First-principles data

Within r2SCAN on HSE06 geometries, zinc replacing aluminum adjacent to magnesium replacing aluminum in wurtzite aluminum nitride [P63mc, No. 186] (charge -1, spin 1/2, about Cs symmetry, nucleus: Zn with 4 N at 1.97 to 2.11 Å, part of the defect, 2.11 Å from the atom with the most spin) (remark: the isotropic part lacks core polarization) is found to have a ⁶⁷Zn isotropic hyperfine interaction A_iso of -44.7 MHz and a b(⁶⁷Zn) (hyperfine convention A∥ = a + 2b) of 9.15 MHz. Within PBEsol on HSE06 geometries, S on O's site next to a vacancy of Zn in wurtzite ZnO [P63mc] (charge +1, spin 1/2, about C1 symmetry, nucleus: Zn with 4 O at 1.94 to 1.98 Å, 3.57 Å from the atom with the most spin) (remark: the isotropic part lacks core polarization) is found to have a ⁶⁷Zn isotropic hyperfine interaction A_iso of -2.89 MHz and a b(⁶⁷Zn) (hyperfine convention A∥ = a + 2b) of 1.24 MHz. Zinc replacing indium adjacent to nitrogen replacing oxygen in c-indium oxide (charge +2, spin 1, on the In site with 6 O at a mean 2.19 Å, about C1 symmetry, nucleus: Zn with 4 O at 1.98 to 2.10 Å and 1 N at 2.21 Å, part of the defect, 2.21 Å from the atom with the most spin) was studied in DD-PBE0 on HSE06 geometries (remark: the isotropic part lacks core polarization), where its ⁶⁷Zn isotropic hyperfine interaction A_iso equals -1.21 MHz and its b(⁶⁷Zn) (hyperfine convention A∥ = a + 2b) equals 1.90 MHz. Within HSE06 hybrid DFT, zinc replacing silicon in zinc-blende silicon carbide (3C polytype, charge -1, spin 1/2, about C3v symmetry, nucleus: Zn with 4 C at 2.01 to 2.19 Å, part of the defect, 2.19 Å from the atom with the most spin) (remark: the isotropic part lacks core polarization) is found to have a ⁶⁷Zn isotropic hyperfine interaction A_iso of -36.8 MHz and a b(⁶⁷Zn) (hyperfine convention A∥ = a + 2b) of 11.4 MHz.